compound, space group, case, functional, result
Ir₂NbTi, P4/mmm, "(102) face, Ir-terminated, with TiNb beneath", r²SCAN, WF 4.26 eV
Cu2ZnSiS4, Pmn21, -, r²SCAN, formation energy from the elements -0.68 eV atom⁻¹